wurtzite Al₀.₇₅Sc₀.₂₅N with 2.08% Ca and 2.08% Si on the cation sublattice, no applied stress, one quasirandom Al₃₄Sc₁₂SiCaN₄₈ supercell, lowest-energy route found for polarity inversion of 48 f.u., path unconstrained by r2SCAN+rVV10 (remark: not checked against measurements) → ΔEsw (switching barrier) 73.6 meV per formula unit